Simulation summary

gaseous Ru(tmeda)(acac)2, from the crystal with space group P-1, 2 formula units per primitive cell by r2SCAN on an unrelaxed geometry taken from a crystal → energy of the S = 1 state relative to the S = 0 state 176 kJ/mol
gaseous Pd(C12H28NP2Te2)2 (C12H28NP2Te2 has SMILES CC(C)P(=[Te])(N=P([Te-])(C(C)C)C(C)C)C(C)C), from the crystal with space group P-1, 1 formula unit per primitive cell by r2SCAN on an unrelaxed geometry taken from a crystal → energy of the S = 1 state relative to the S = 0 state 163 kJ/mol